Crystal	System	Method	Remark	Result
Fe(CO)5 on α-cristobalite SiO2(101) with 4.9 single silanols per nm²	adsorbed without dissociation, 0.61/nm²	r2SCAN+rVV10	this method missed its lab check	adsorption energy, negative when adsorption is favourable -0.54 eV
CuCl adsorbed on Al-terminated θ-CuAl2(001) precovered with 15.7 Al per nm²	simulation cell of 1.46 nm² in the surface plane	RPBE//rev-vdW-DF2	the same calculation in rev-vdW-DF2 missed its lab check on clean surfaces; the surface itself rearranges; an adsorbed state may be short-lived; it may split as it lands	surface binding energy of the adsorbate, Eb (negative if bound) -2.78 eV
NH adsorbate on a clean RuAl(110) substrate	adsorbed without dissociation, 1.00/nm²	RPBE	the same calculation in r2SCAN+rVV10 missed its lab check	adsorption energy, negative when adsorption is favourable -4.49 eV
Ti(NMe2)4 adsorbed on amorphous Si3N4 with 4.3 NH2 and 4.3 NH per nm²	adsorbed without dissociation, 0.86/nm²	RPBE-D3//r2SCAN+rVV10	not checked against measurements; partly dissociated, with a bond stretched by over 18%; one small patch, and a learned potential made the glass; the surface is metastable, as it has a lower form; a bond of the surface opens	adsorption energy, negative when adsorption is favourable -1.37 eV
BCl3 adsorbed on θ-TaN(0001), with a full layer of NH in the places of the next N	coverage 1.12 per nm², intact	vdW-DF2	not checked against measurements; an idealized termination; a bond of the surface opens	adsorption energy, negative when adsorption is favourable -0.30 eV
BH2OC(CF3)(CHC(CF3)(O)) on Ir(211)	-	r2SCAN+rVV10//rev-vdW-DF2	the same calculation in rev-vdW-DF2 missed its lab check; a bond is so stretched that an adsorbate may be little more than its pieces; some starts fell apart, so it may be short-lived	surface binding energy of the adsorbate, Eb (negative if bound) -3.40 eV; ΔEf (references: BH3(g), H2O(g), CH4(g), HF(g), H2(g)) 5.59 eV
CH2NH adsorbed on Co/Si-terminated CoSi(100)	-	rev-vdW-DF2	this method missed its lab check	surface binding energy of the adsorbate, Eb (negative if bound) -1.98 eV; reaction energy to form it from the gases CH4, NH3 and H2 0.42 eV
atomic I adsorbed on Si-terminated tetragonal MoSi2(112) precovered with 14.5 O per nm²	1.24 nm² cell	rev-vdW-DF2	this method missed its lab check on clean surfaces; the surface itself rearranges; the layer has a lower arrangement that the search missed; may include a further rebuilding of the surface	surface binding energy of the adsorbate, Eb (negative if bound) -2.77 eV; ΔE_ads relative to the clean surface (positive = weaker adsorption) -0.05 eV
PH3 on clean Cu(111)	adsorbed without dissociation, 1.14/nm²	rev-vdW-DF2	the same calculation in r2SCAN+rVV10 missed its lab check	adsorption energy, negative when adsorption is favourable -0.79 eV
MoO2(acac)2 adsorbed on Mo(321)	acac: acetylacetonate	r2SCAN+rVV10//rev-vdW-DF2	the same calculation in rev-vdW-DF2 missed its lab check; some starts fell apart, so it may be short-lived	surface binding energy of the adsorbate, Eb (negative if bound) -7.63 eV; formation energy referenced to solid Mo and gas-phase CH4, H2O and H2 4.14 eV
TaCl5 adsorbed on hydroxylated α-Al2O3(0001), with 15.3 bridging OH per nm²	coverage 0.73 per nm², intact	RPBE-D3//r2SCAN+rVV10	not checked against measurements; a bond of the surface opens	adsorption energy, negative when adsorption is favourable -1.32 eV
SiPh(OMe)3 adsorbed on bare W(110)	adsorbed without dissociation, 0.67/nm²	r2SCAN+rVV10	this method missed its lab check	adsorption energy, negative when adsorption is favourable -4.71 eV